| Crystal | Space group | Theory | Bulk modulus K [GPa] |
|---|---|---|---|
| Ru-Rh-Co compound Ru₃Rh₃Co₂ | #166 | PBEsol | 285 |
| CaMgCu | P4/nmm | PET-MAD-S 1.6 (machine-learned potential) | 41 |
| Pd-Au compound Pd₅Au | #12 | PET-OMat-S (machine-learned potential) | 159 |
| Sc₈BiSbTe₆ | #42 | PET-OMat-S (machine-learned potential) | 62 |
| BaAlP2O8 | P-3m1 | PBEsol | 82 |
| Y-Ni-In compound YNi₂In | #166 | MACE-MPA-0 (machine-learned potential) | 63 |
| Au-Ag-In compound AuAg₂In | #164 | PET-OMat-S (machine-learned potential) | 76 |
| Hf-V-Au compound HfVAu₄ | #123 | r2SCAN | 153 |